Computed values

Formula  System  Method  ΔE<sub>mix</sub> vs. isostructural 2D TaMoTe<sub>4</sub> and 2D TaMoSe<sub>4</sub> [meV per atom]
TaMoTe<sub>3</sub>Se  2D form  PET-OMAD-S (machine-learned potential)  9.431